Computed values

| Crystal | System | Method | Remark | Result |
|---|---|---|---|---|
| beta-silicon nitride | As replacing Si (AsSi), charge 0, spin 1/2, about Cs symmetry, nucleus: N with 2 Si at 1.75 Å and 1 As at 1.85 Å, 1.85 Å from the atom with the most spin | r²SCAN on HSE06 geometries | this charge is never the stable one; in a test radical the isotropic part was over 25% off the all-electron value | isotropic ¹⁴N hyperfine coupling a 9.02 MHz; axial ¹⁴N hyperfine coupling b (A∥ = a + 2b) 1.55 MHz |
| wurtzite gallium nitride | B–vacancy complex (BGa–VGa), charge 0, spin 3/2, about C1 symmetry, nucleus: N with 3 Ga at 1.92 to 1.94 Å, 3.91 Å from the atom with the most spin | PBEsol on HSE06 geometries | - | isotropic ¹⁴N hyperfine coupling a 7.85 MHz; axial ¹⁴N hyperfine coupling b (A∥ = a + 2b) 9.55 MHz; quadrupole coupling eQVzz/h of ¹⁴N 2.45 MHz; net spin on the atom (in its Voronoi cell) 0.640 electrons |
| wurtzite aluminum nitride | C–vacancy complex (CN–VN), charge +1, spin 1/2, about Cs symmetry, nucleus: N with 4 Al at 1.89 to 1.92 Å, 3.7 Å from the atom with the most spin | r²SCAN on HSE06 geometries | in a test radical the isotropic part was over 25% off the all-electron value | isotropic ¹⁴N hyperfine coupling a 7.16 MHz; axial ¹⁴N hyperfine coupling b (A∥ = a + 2b) 1.85 MHz |